First-principles data

Pd18P23S13 (P1, triclinic) by r2SCAN -> mean atomic volume 18.1 Å³ per atom